Calculated properties

compound	space group	system	method	result	lab value
Ir₂Ba₃O₉	R3̄m, no. 166	-	PBE	density 7.80 g/cm³; energy relative to competing phases -69 meV per atom; cohesive energy of the solid 5.15 eV atom⁻¹	-
C15 Fe₂Hf	Fd3̄m, no. 227	-	r2SCAN	density 11.09 g/cm³; energy relative to competing phases -119 meV per atom; cohesive energy of the solid 5.49 eV atom⁻¹; total DOS at the Fermi energy 0.47 per eV per atom	-
Au₂Pt₄K₃	Imma, no. 74	-	r2SCAN	density 11.74 g/cm³; energy relative to competing phases 3 meV per atom; cohesive energy of the solid 3.88 eV atom⁻¹; total DOS at the Fermi energy 0.27 per eV per atom	-
TiMn6Ge6	P-62m	-	r2SCAN	density 6.09 g/cm³; energy relative to competing phases 167 meV per atom; cohesive energy of the solid 3.73 eV atom⁻¹; total DOS at the Fermi energy 0.47 per eV per atom	-
Cs₃NiO₄	P1̄, no. 2	-	r2SCAN+U	density 4.79 g/cm³; energy relative to competing phases 34 meV per atom	-
AlPt₂Ca	R3̄m, no. 166	-	PBE	density 10.32 g/cm³; energy relative to competing phases -39 meV per atom; cohesive energy of the solid 5.15 eV atom⁻¹; total DOS at the Fermi energy 0.40 per eV per atom	-
YTe₂	P4/nmm, no. 129	-	r2SCAN	density 6.48 g/cm³; energy relative to competing phases 71 meV per atom; cohesive energy of the solid 4.23 eV atom⁻¹; total DOS at the Fermi energy 0.16 per eV per atom	-
TaBa₂TlO₆	I4/m, no. 87	-	r2SCAN	density 8.40 g/cm³; energy relative to competing phases -38 meV per atom; cohesive energy of the solid 5.79 eV atom⁻¹	-
Ar4CsKSe	P-6m2	-	r2SCAN	density 2.67 g/cm³; energy relative to competing phases 168 meV per atom; cohesive energy of the solid 0.99 eV atom⁻¹	-
CrCs₂Br₄	P4/mmm, no. 123	-	r2SCAN+U+rVV10	density 3.61 g/cm³; energy relative to competing phases 55 meV per atom	-
Sr3YCo2O8	Amm2	-	r2SCAN	density 5.67 g/cm³; cohesive energy of the solid 5.47 eV atom⁻¹	-
Ag₄Li₂O₃	C2/m, no. 12	-	r2SCAN	density 6.82 g/cm³; energy relative to competing phases 27 meV per atom; cohesive energy of the solid 3.36 eV atom⁻¹	-
half-Heusler IrTiSb	-	-	r2SCAN	density 10.40 g/cm³; energy relative to competing phases -234 meV per atom; cohesive energy of the solid 5.72 eV atom⁻¹	-
ReCaO₃	P2₁/m, no. 11	-	r2SCAN	density 8.12 g/cm³; energy relative to competing phases 48 meV per atom; cohesive energy of the solid 5.92 eV atom⁻¹	-
Pb₂Sr₅S₂I₁₀	P3m1, no. 156	-	r2SCAN+rVV10	density 4.78 g/cm³; energy relative to competing phases 36 meV per atom; cohesive energy of the solid 3.57 eV atom⁻¹	-
magnesium nitrate (Mg(NO₃)₂)	Pa3̄, no. 205	-	r2SCAN+rVV10	density 2.34 g/cm³; energy relative to competing phases -159 meV per atom; cohesive energy of the solid 4.16 eV atom⁻¹	density 2.3 g/cm³ (cubic, 298 K)
In₂Rh₅Sc₃	R3̄m, no. 166	-	r2SCAN	density 8.92 g/cm³; energy relative to competing phases 2 meV per atom; cohesive energy of the solid 5.36 eV atom⁻¹; total DOS at the Fermi energy 0.20 per eV per atom	-
Mn2Sc7S10	C2/m	-	r2SCAN+rVV10	density 3.57 g/cm³; energy relative to competing phases 39 meV per atom; cohesive energy of the solid 5.50 eV atom⁻¹; total DOS at the Fermi energy 0.39 per eV per atom	-
ReMn₂Li₃O₆	C2/m, no. 12	-	r2SCAN+U	density 5.81 g/cm³; total DOS at the Fermi energy 0.208 per eV per atom	-
barium copper sulfur fluoride (BaCuSF)	P4/nmm, no. 129	-	r2SCAN	density 5.51 g/cm³; energy relative to competing phases -11 meV per atom; cohesive energy of the solid 4.72 eV atom⁻¹	-
HgKF₃	Pm3̄m, no. 221	-	r2SCAN	density 5.34 g/cm³; energy relative to competing phases 52 meV per atom; cohesive energy of the solid 2.91 eV atom⁻¹	-
BaFeO3	C2/m	-	r2SCAN+U	density 5.96 g/cm³	BaFeO3 (perovskite type): density 6.303 g/cm³ (X-ray cell volume)
Be₂Sc₃Si₄	P6̄2m, no. 189	-	r2SCAN	density 3.16 g/cm³; energy relative to competing phases -26 meV per atom; cohesive energy of the solid 4.88 eV atom⁻¹; total DOS at the Fermi energy 0.28 per eV per atom	-
InCu₂TlSe₄	I4̄, no. 82	-	r2SCAN+rVV10	density 6.40 g/cm³; energy relative to competing phases 21 meV per atom; cohesive energy of the solid 3.42 eV atom⁻¹	-
Mg₂PoTe	I4̄2d, no. 122	-	r2SCAN+rVV10	density 4.59 g/cm³; energy relative to competing phases 2 meV per atom; cohesive energy of the solid 3.02 eV atom⁻¹	-
Cs2P2Se6	Immm	-	r2SCAN+rVV10	density 4.13 g/cm³; energy relative to competing phases -5 meV per atom; cohesive energy of the solid 3.16 eV atom⁻¹	-
TcCsH₈	C2/m, no. 12	-	r2SCAN	density 2.79 g/cm³; cohesive energy of the solid 2.69 eV atom⁻¹	-
CrInRb₂Cl₆	Fm3̄m, no. 225	-	r2SCAN+U	density 3.14 g/cm³; energy relative to competing phases 50 meV per atom	-
orthorhombic barium cerate	Pnma, no. 62	-	PBE	density 6.21 g/cm³; energy relative to competing phases -39 meV per atom; cohesive energy of the solid 6.29 eV atom⁻¹	density 6.355 g/cm³ (perovskite type, X-ray cell volume)
K2Cu4Te3	P-62m	-	r2SCAN+rVV10	density 4.60 g/cm³; cohesive energy of the solid 3.24 eV atom⁻¹	-
AuPtLa	P4/nmm, no. 129	-	r2SCAN+rVV10	density 13.18 g/cm³; cohesive energy of the solid 5.69 eV atom⁻¹; total DOS at the Fermi energy 0.358 per eV per atom	-
MoVLiO₄	Imma, no. 74	treated as non-magnetic	r2SCAN	density 5.19 g/cm³; cohesive energy of the solid 5.49 eV atom⁻¹; total DOS at the Fermi energy 0.763 per eV per atom	-